| crystal | space group | case | functional | remark | result |
|---|---|---|---|---|---|
| reduced-density amorphous InGaZnO4 (ρ = 4.75 g cm⁻³) | - | O atom (bonded to 1 In, 1 Ga and 1 Zn; 3.18 Å from the defect) at interstitial H (charge -1; as H on metal; nearest metals In at 1.7 Å, Zn at 2.8 Å, Ga at 3.6 Å and Ga at 3.8 Å) | DFT-r2SCAN | not checked against measurements; a learned potential made the glass; usually not the lowest form at this charge; without the cell's charged background, about 0.2 eV higher per unit of positive charge; with the core hole its sign may differ | initial-state contribution to the O 1s binding energy shift from the average over O atoms in the defect-free film -0.19 eV; initial-state O 1s core-level binding energy shift relative to the same atom in the defect-free structure -0.19 eV |
| Mn/1T-HfS2 monolayer (single adatom) | - | - | DFT-PBEsol | the same calculation in r2SCAN+rVV10 missed its lab check on metal adatoms | energy change on adsorbing an isolated atom on the surface (negative if bound) -3.407 eV |
| one aluminum atom on an unsupported 1T-ZrS2 monolayer with two sulfur vacancies, one on each side, at the closest possible distance | - | as adsorbed | r2SCAN+rVV10 | the spin state depends on the k-mesh | Hirshfeld atomic spin moment, Al 0.06 Bohr magnetons; total magnetic moment 3 Bohr magnetons |
| wurtzite AlN | #186 | oxygen-on-nitrogen substitution (ON), charge 0, spin 1/2, about Cs symmetry, nucleus: N with 4 Al at 1.87 to 1.89 Å, 1.89 Å from the atom with the most spin, mean of 4 alike | PBEsol on HSE06 geometries | this charge is never the stable one | isotropic ¹⁴N hfcc 31.4 MHz; dipolar hyperfine coupling T of ¹⁴N (A∥ = A_iso + 2T) 1.42 MHz; ¹⁴N nuclear quadrupole coupling constant -0.24 MHz; net unpaired spin inside the atomic Voronoi polyhedron 0.045 electrons |
| bare NiSi(010), in the setting Pnma, whose b is the shortest axis | - | Al atom (bonded to 3 C, and to 2 Ni of the surface) of intact adsorbed AlEt3, coverage 0.89 per nm² | RPBE ΔSCF on r2SCAN+rVV10 geometries | not checked against measurements; the thin slab distorts; the surface is metastable, as it has a lower form; at best metastable, as a reacted form is lower | core-level Al 2p3/2 binding-energy shift (relative to Al bonded to 3 C in gaseous AlEt3, after adding the adsorbate-free surface's work function) -1.98 eV |
| amorphous WO3, OH coverage 4.1 nm⁻² (native WOx model) | - | Hf(NO3)4 adsorbed, supercell area of 1.46 nm² | HSE06-D3(BJ)//r2SCAN+rVV10 | not checked against measurements; one patch of a glass that a learned potential made | non-dissociative adsorption energy (negative if bound) -1.43 eV |
| amorphous Si3N4, surface groups: 4.3 NH2/nm² + 4.3 NH/nm² | - | reaction N-H* + Hf(NMe2)4 → N-Hf(NMe2)3* + HNMe2 (Hf(NMe2)4 = tetrakis(dimethylamido)hafnium), supercell area of 1.16 nm² | r2SCAN+rVV10 | this method missed its lab check on barriers; crowded by its periodic images; its edge-sharing tetrahedra may be unusually reactive; one patch of a glass that a learned potential made; the slab has a lower form | energy of the transition state with respect to the separated reactants -0.91 eV |
| monoclinic HfO2 | P21/c | As on O's site, on the O site with 3 Hf neighbours at a mean 2.08 Å, net spin 0 μB at charge +3 and 1 μB at charge +2, in a metastable form at charge +3 | DFT-r2SCAN | it has rearranged away from the named sites; one charge is never the lowest (negative U); such energies were too low in their lab check | vertical emission energy for recombination of a conduction band electron with the defect in charge state +3 1.06 eV; optical ionization energy (vertical) for electron detrapping from charge +2 4.07 eV |
| amorphous SiO2 with 4.1 OH/nm² | - | reaction HexSH → C6H13S* + H* (by S-H scission, opening one of the surface's Si-O bonds; HexSH = hexanethiol), cell footprint 1.45 nm², gas pressure set to 10 Pa | transition-state theory on rev-vdW-DF2//r2SCAN+rVV10 | this method missed its lab check on sticking probabilities; a lower path may exist; one patch of a glass that a learned potential made; the product can fall back, so it assumes a further step that takes 1 s; the saddle covers only part of the step; the slab has a lower form; with estimated vibrations | common logarithm of the net per-site reaction rate in s⁻¹ at 150 °C, competition from other reactions ignored -13.9; common logarithm of the net per-site reaction rate in s⁻¹ at 250 °C, competition from other reactions ignored -14.0; common logarithm of the net per-site reaction rate in s⁻¹ at 350 °C, competition from other reactions ignored -14.1; common logarithm of the net per-site reaction rate in s⁻¹ at 450 °C, competition from other reactions ignored -14.1 |
| Rh | #225 | N bound to a monovacancy, vacancy creation plus N insertion beside 5 Rh, NH3 dissociating to supply N and give off H2 | DFT-r2SCAN | not checked against measurements | energy of solution ΔE_sol (ZPE not included) 3.65 eV; zero-point-corrected energy of solution ΔE_sol 3.23 eV |
| amorphous In-Ga-Zn oxide (In:Ga:Zn = 2:1:2) | - | In atom (bonded to 6 O; 3.85 Å from the defect) at an O vacancy holding one H (charge -1; as H on metal; the missing O was bonded to 2 Ga and 1 Zn; nearest metals Zn at 1.7 Å, Ga at 1.8 Å, Ga at 2.6 Å, Zn at 2.9 Å and In at 3.2 Å) | DFT-r2SCAN | not checked against measurements; a learned potential made the glass; it may ionize in a larger cell; metals trap two of the electrons, and in HSE06 such forms are almost never as stable as charge +1; includes a lasting rearrangement of the glass; without the cell's charged background, about 0.2 eV higher per unit of positive charge; with the core hole its sign may differ | initial-state contribution to the In 1s binding energy shift from the average over In atoms in the defect-free film -0.22 eV; initial-state In 1s core-level binding energy shift relative to the same atom in the defect-free structure -0.06 eV |
| In-Ga-O in the amorphous phase (In:Ga at. ratio 1:2) | - | O atom (bonded to 3 Ga; 3.16 Å from the defect) at an O vacancy (charge 0; the missing O was bonded to 1 In and 2 Ga; nearest metals Ga at 1.6 Å, Ga at 1.8 Å, In at 2.2 Å, Ga at 3.2 Å and Ga at 3.5 Å) | DFT-r2SCAN | such values missed their lab check; a learned potential made the glass | ¹⁷O quadrupolar coupling constant C_Q 4.51 MHz; η (EFG) 0.47 |
| O-deficient t-HfO2 (P42/nmc) with 3.12% of O sites vacant and uncompensated | - | Hf32O62 supercell in its lowest-energy orientation, clamped to the 0% biaxially strained (001) plane of the polar phase | r2SCAN+rVV10 | - | average QTAIM atomic charge of Hf 2.66 e; average QTAIM atomic charge of O -1.37 e |
| gaseous ScHCl2 | - | name: dichlorohydridoscandium | B2GP-PLYP-D3(BJ)//ωB97X-D3(BJ) | not checked against measurements | vertical ionization energy 10.66 eV; adiabatic ionisation potential (AIP) for forming the rearranged cation 9.30 eV; EA_vert 1.23 eV; EA_ad 1.47 eV; VDE (anion) 1.72 eV |
| isolated neutral Ar–Zr diatomic system | - | head-on impact, CM-frame energies, lowest electronic state obtained | scalar-relativistic PBE0 | not checked against measurements | classical turning point at 1 eV 2.266 Å; classical turning point at 3 eV 1.996 Å; classical turning point at 10 eV 1.685 Å; classical turning point at 30 eV 1.388 Å; classical turning point at 100 eV 1.070 Å; classical turning point at 300 eV 0.808 Å |
| 4H-SiC | P63mc | O on C's site next to a vacancy of Si, on the hexagonal site of C and the quasi-cubic site of Si, net spin 1 μB at charge +1 and 2 μB at charge 0 | DD-r2SCAN | may be a broken-symmetry spin state; such values missed their lab check | vertical emission energy for recombination of a conduction band electron with the defect in charge state +1 1.99 eV; optical ionization energy (vertical) for electron detrapping from charge 0 2.55 eV; vertical PL energy, valence band hole captured by the defect at q = 0 0.95 eV; vertical valence-band-to-defect transition energy, initial charge +1 1.51 eV |
| SF4 adsorbed on bare Ir(111) | - | coverage 0.98 per nm², intact | r2SCAN+rVV10 | at best metastable, as a reacted form is lower in r2SCAN+rVV10 | Bader net charge on the adsorbed molecule or its fragments -0.17 e; adsorption-induced work function change -0.08 eV |
| Ti(NMe2)4 adsorbed on bare Ge(100), with buckled dimers (p(2×2)) | - | intact molecule, surface coverage 0.78 nm^-2 | r2SCAN+rVV10 | - | Bader net charge on the adsorbed molecule or its fragments 0.04 e; vacuum-level change caused by the adsorbate -1.50 eV |
| anatase TiO2 with 2 Al for Ti and 1 O vacancy in 12 formula units | - | one quasi-random cell, stress-free, space group P1 | r2SCAN+rVV10 | not checked against measurements | shortest cell length 3.709 Å; length of the intermediate cell axis 3.825 Å; longest lattice parameter 9.592 Å; cell volume per formula unit 34.01 Å^3; max. displacement from ideal site 1.03 Å |
| PH3/α-Al2O3(0001) (clean surface) | - | intact molecule, surface coverage 0.73 nm^-2 | RPBE-D3//r2SCAN+rVV10 | not checked against measurements | E_ad (negative values indicate attraction to the surface) -0.86 eV |
| interstitial H in amorphous In-Zn-O with an In/Zn atomic ratio of 2/1 | - | averaged over samples | HSE06 + transition-state theory with r2SCAN prefactors | a learned potential made the glass; the activation energy is too high, to judge by measurements | activation energy for defect diffusion (charge +1, 100–400 °C) 1.30 eV |
| amorphous In-Ga-Zn oxide (In:Ga:Zn = 3:1:1) | - | In atom (bonded to 6 O; 3.89 Å from the defect) at an O vacancy holding one H (charge -1; as H on metal; the missing O was bonded to 3 In and 1 Ga; nearest metals Ga at 1.4 Å, In at 2.0 Å, In at 2.5 Å, In at 3.6 Å and Ga at 3.9 Å) | LAK on r2SCAN geometries | such values missed their lab check, which had only other elements; a learned potential made the glass; metals trap two of the electrons, and in HSE06 such forms are almost never as stable as charge +1 | ¹¹⁵In NMR quadrupolar coupling parameter C_Q 161 MHz |
| amorphous Ta2O5 with 4.7 OH/nm² | - | reaction O-H* + Hf(NMe2)4 → O-Hf(NMe2)3* + HNMe2 (Hf(NMe2)4 = tetrakis(dimethylamido)hafnium) at a full inhibitor layer of ethanol (bound by EtOH + OH* → C2H5O* + H2O; 4.7 per nm²), less one molecule per cell,, cell footprint 1.27 nm², gas pressure set to 10 Pa | transition-state theory on rev-vdW-DF2//r2SCAN+rVV10 | not checked against measurements; an upper limit; one patch of a glass that a learned potential made; the slab has a lower form; with estimated vibrations | log10 of the reactive sticking probability at 250 °C 0.0 |
| gaseous CH3CH2NHCH2CH2 | - | - | ωB97M-V//ωB97X-D3(BJ) | not checked against measurements | EA_ad 0.26 eV |